Formula, Space group, Case, Method, Remark, Result
Cu4KAsS4, "P2_1, #4", Ba-on-K substitution (Ba_K), r2SCAN with HSE06 band edges, further charges may be stable, emission linewidth at 300 K for hole capture by the -1 charge state 0.30 eV
Zr3HfO8, "P1, #1", "Nb-on-Zr substitution (Nb_Zr), Wyckoff position 1a (0.53, 1.0, 0.5)", r2SCAN with HSE06 band edges, -, emission linewidth at 300 K for hole capture by the 0 charge state 0.60 eV
SbO5As, "P2_12_12_1, #19", Sb-on-As antisite (Sb_As), r2SCAN with HSE06 band edges, -, emission FWHM at 300 K for electron capture in charge state +1 0.66 eV
Ba2WO5, Pnma, "O vacancy, site 4a at 0 0 0", r2SCAN with HSE06 band edges, further charges may be stable, emission linewidth at 300 K for hole capture by the +1 charge state 0.70 eV
ZrHfO4, "Cmmm, #65", Ti-on-Zr substitution (Ti_Zr), DD-RSH-CAM, -, emission linewidth at 300 K for hole capture by the -1 charge state 0.80 eV
NaY(PO4)F, C2/m, S on F's site, r2SCAN with HSE06 band edges, further charges may be stable, emission FWHM at 300 K for electron capture in charge state 0 0.75 eV
WY6O12, "R-3, #148", Cr-on-W substitution (Cr_W), r2SCAN with HSE06 band edges, further charges may be stable, emission FWHM at 300 K for electron capture in charge state -1 0.59 eV
Sc4Ba3O9, "R-3m, #166", "Fe-on-Sc substitution (Fe_Sc), Wyck. 6c, x/a = 0, y/b = 0, z/c = 0.28", r2SCAN with HSE06 band edges, further charges may be stable, emission linewidth at 300 K for hole capture by the -1 charge state 0.61 eV